DFT results

HISS run on m-hafnium dioxide, Ca atom occupying a Hf lattice site neighboring an O-site vacancy, O site type: 3 × Hf at mean 2.08 Å, spin polarization 0 μB at q = +2 and 1 μB at q = +1, metastable minimum used for q = +2 (remark: may be a broken-symmetry spin state; one charge is never the lowest (negative U); such values missed their lab check) finished: vertical emission energy if radiative (electron capture at charge +2) = 4.33 eV
HISS run on diamond cubic elemental silicon, substitutional Ge atom neighboring a substitutional Zn atom, spin magnetic moments of 2 and 1 μB in charge states 0 and -1, respectively (remark: the spin is unsure; such values missed their lab check) finished: vertical emission energy if radiative (electron capture at charge 0) = 0.80 eV, vertical photoionization energy (electron release from charge -1) = 1.13 eV, vertical emission energy if radiative (hole capture at charge -1) = 0.28 eV, vertical photoionization energy (hole release from charge 0) = 0.62 eV
DFT-r2SCAN run on wurtzite GaN (P63mc), Fe on Ga's site next to Zn on Ga's site, net spin 4 μB at charge 0 and 5 μB at charge -1, in a metastable form at charge 0 (remark: such energies were too low in their lab check) finished: vertical emission energy if radiative (electron capture at charge 0) = 1.35 eV, vertical photoionization energy (electron release from charge -1) = 2.09 eV, vertical emission energy if radiative (hole capture at charge -1) = 0.27 eV, vertical photoionization energy (hole release from charge 0) = 1.02 eV
DFT-HSE06 run on rutile titania (P42/mnm, tetragonal), Ru atom occupying a Ti lattice site, spin magnetic moments of 1 and 0 μB in charge states -1 and -2, respectively (remark: depends on the cell's size; such energies were too low in their lab check) finished: vertical emission energy if radiative (electron capture at charge -1) = 0.14 eV, vertical photoionization energy (electron release from charge -2) = 1.22 eV